Computed values

r²SCAN predicts that Mo (Im3̄m, No. 229) (shear plane (112), shear direction [1̄1̄1], constant isotropic confining pressure 4 GPa, all other stresses relaxed, stress and strain zeroed after pressurization) has a distance between the Mo-Mo neighbours that the load stretches most (at 17.5% shear strain) of 3.400 Å, a distance between the Mo-Mo neighbours that the load stretches most (at 19.2% shear strain) of 3.429 Å and a distance between the Mo-Mo neighbours that the load stretches most (at 21% shear strain) of 3.459 Å.